DFT results

MoSeS (P-6m2, no. 187), holes | HSE06 + SOC | Seebeck coefficient at 900 K (doping 1e+18 per cm³) 415 μV/K | Seebeck coefficient at 900 K (doping 1e+19 per cm³) 471 μV/K | Seebeck coefficient at 900 K (doping 1e+20 per cm³) 280 μV/K | Seebeck coefficient at 900 K (doping 1e+21 per cm³) 115 μV/K
AlB2-type HfB2 (P6/mmm), holes | HSE06 + SOC | Seebeck coefficient at 900 K (doping 1e+18 per cm³) -29 μV/K | Seebeck coefficient at 900 K (doping 1e+19 per cm³) -29 μV/K | Seebeck coefficient at 900 K (doping 1e+20 per cm³) -30 μV/K | Seebeck coefficient at 900 K (doping 1e+21 per cm³) -33 μV/K
SrCd2P2 (P-3m1), electrons | r²SCAN + SOC | Seebeck coefficient at 900 K (doping 1e+18 per cm³) -568 μV/K | Seebeck coefficient at 900 K (doping 1e+19 per cm³) -373 μV/K | Seebeck coefficient at 900 K (doping 1e+20 per cm³) -199 μV/K | Seebeck coefficient at 900 K (doping 1e+21 per cm³) -102 μV/K
Li4NH (I4_1/a, no. 88), electrons | r²SCAN + SOC | Seebeck coefficient at 900 K (doping 1e+18 per cm³) -615 μV/K | Seebeck coefficient at 900 K (doping 1e+19 per cm³) -420 μV/K | Seebeck coefficient at 900 K (doping 1e+20 per cm³) -249 μV/K | Seebeck coefficient at 900 K (doping 1e+21 per cm³) -157 μV/K
BaSb2B4O12 (C2/c, no. 15), electrons | HSE06 + SOC | Seebeck coefficient at 900 K (doping 1e+18 per cm³) -591 μV/K | Seebeck coefficient at 900 K (doping 1e+19 per cm³) -394 μV/K | Seebeck coefficient at 900 K (doping 1e+20 per cm³) -205 μV/K | Seebeck coefficient at 900 K (doping 1e+21 per cm³) -53 μV/K
Li4Ca2MgSi2N6 (C2/m, no. 12), electrons | HSE06 + SOC | Seebeck coefficient at 900 K (doping 1e+18 per cm³) -688 μV/K | Seebeck coefficient at 900 K (doping 1e+19 per cm³) -491 μV/K | Seebeck coefficient at 900 K (doping 1e+20 per cm³) -299 μV/K | Seebeck coefficient at 900 K (doping 1e+21 per cm³) -147 μV/K
YbAuBi (P6_3mc, no. 186), holes | r²SCAN + SOC (remark: The undoped crystal's own electrons and holes change the coefficient by 10 μV/K or more up to 10²¹ per cm³ at 300 K, up to 10²¹ at 600 K and up to 10²¹ at 900 K, and the second set's often at heavier doping and lower temperature too. Those values, of which some even have their sign reversed, hang on the overlap, and on giving electrons and holes the same relaxation time. r2SCAN can close a real gap) | Seebeck coefficient at 900 K (doping 1e+18 per cm³) -96 μV/K | Seebeck coefficient at 900 K (doping 1e+19 per cm³) -96 μV/K | Seebeck coefficient at 900 K (doping 1e+20 per cm³) -97 μV/K | Seebeck coefficient at 900 K (doping 1e+21 per cm³) -105 μV/K
La2OS2 (P2_1/c, no. 14), electrons | HSE06 + SOC | Seebeck coefficient at 900 K (doping 1e+18 per cm³) -764 μV/K | Seebeck coefficient at 900 K (doping 1e+19 per cm³) -565 μV/K | Seebeck coefficient at 900 K (doping 1e+20 per cm³) -367 μV/K | Seebeck coefficient at 900 K (doping 1e+21 per cm³) -170 μV/K
AuN2Te (P-1, no. 2), electrons | HSE06 + SOC | Seebeck coefficient at 900 K (doping 1e+18 per cm³) -652 μV/K | Seebeck coefficient at 900 K (doping 1e+19 per cm³) -536 μV/K | Seebeck coefficient at 900 K (doping 1e+20 per cm³) -339 μV/K | Seebeck coefficient at 900 K (doping 1e+21 per cm³) -142 μV/K
Cs3(B12H12)Br (R-3m, no. 166), holes | r²SCAN + SOC | Seebeck coefficient at 900 K (doping 1e+18 per cm³) 783 μV/K | Seebeck coefficient at 900 K (doping 1e+19 per cm³) 585 μV/K | Seebeck coefficient at 900 K (doping 1e+20 per cm³) 386 μV/K | Seebeck coefficient at 900 K (doping 1e+21 per cm³) 183 μV/K
BaSrTi2N4 (P4mm, no. 99), holes | r²SCAN + SOC (remark: The undoped crystal's own electrons and holes change the coefficient by 10 μV/K or more up to 10¹⁸ per cm³ at 900 K, and the second set's often at heavier doping and lower temperature too. Those values hang on the gap, and on giving electrons and holes the same relaxation time. r2SCAN usually makes a gap too narrow. HSE06 gives these bands a gap of 1.83 eV) | Seebeck coefficient at 900 K (doping 1e+18 per cm³) 563 μV/K | Seebeck coefficient at 900 K (doping 1e+19 per cm³) 608 μV/K | Seebeck coefficient at 900 K (doping 1e+20 per cm³) 413 μV/K | Seebeck coefficient at 900 K (doping 1e+21 per cm³) 217 μV/K
Sm4N2S3 (C2/m, no. 12), electrons | r²SCAN + SOC | Seebeck coefficient at 900 K (doping 1e+18 per cm³) -677 μV/K | Seebeck coefficient at 900 K (doping 1e+19 per cm³) -479 μV/K | Seebeck coefficient at 900 K (doping 1e+20 per cm³) -280 μV/K | Seebeck coefficient at 900 K (doping 1e+21 per cm³) -85 μV/K